## gamma′-Co3Ti
PBEsol results
elastic modulus C44: 171.0 GPa
polycrystalline Poisson's ratio ν (Hill average): 0.286
polycrystalline P-wave velocity: 6.856 km/s
transverse sound velocity vt of the polycrystalline aggregate: 3.753 km/s
Debye characteristic temperature from elastic data: 561.6 K